First-principles data

Crystal	Space group	Method	Result
Rh₂TaMg	No. 225	r2SCAN-L	calculated E_gap 0.00 eV
CdZn2O3	P3m1	MACE-MPA-0+D3(BJ) (machine-learned potential)	atomic volume 13.5 Å^3/atom